First-principles data

InGaZnO4 in the amorphous phase, O atom (bonded to 2 In and 1 Zn; 2.80 Å from the defect) at interstitial H (charge -1; as H on metal; nearest metals Zn at 1.6 Å, Zn at 1.8 Å, Ga at 2.6 Å, Zn at 2.7 Å and In at 3.2 Å) by HSE06 on r2SCAN geometries (remark: such values missed their lab check; a learned potential made the glass; usually not the lowest form at this charge) -> oxygen-17 quadrupolar coupling C_Q 4.21 MHz